1. Co6Nb2B [Fm-3m]: DFT-r2SCAN ratio of absorption cross-section to particle volume for a small sphere suspended in water at wavelengths of 400 to 700 nm 7.6 μm²/μm³, ratio of absorption cross-section to particle volume for a small sphere suspended in water at wavelengths of 700 to 1350 nm 2.4 μm²/μm³
2. Sn2Ti3ScN2 [P3m1]: DFT-r2SCAN elastic modulus c11 240 GPa, elastic modulus c12 87.7 GPa, elastic modulus c13 78.2 GPa, elastic modulus c33 276 GPa, elastic modulus c44 89.3 GPa, elastic modulus c14 -0.8 GPa
3. BiCa3P [Pm-3m]: r2SCAN + spin-orbit coupling SOC-induced split-off energy of the valence band 1.26 eV, spin-splitting energy ΔE (VB) 0.00 meV, linear-in-k valence-band spin-splitting parameter 0.00 eV Å, spin splitting of the conduction band 0.00 meV, conduction-band spin-splitting coefficient α 0.00 eV Å
4. ZrBaSe3 [Pnma]: r2SCAN+rVV10 electric field gradient Vzz at Ba 3.75 ×10²¹ V/m², EFG asymmetry (Ba) 0.84, Ba quadrupolar coupling constant CQ (absolute value) 21.4 MHz, position of the highest-frequency peak in the barium NQR spectrum 11.9 MHz, electric field gradient Vzz at Zr 1.18 ×10²¹ V/m², EFG asymmetry (Zr) 0.23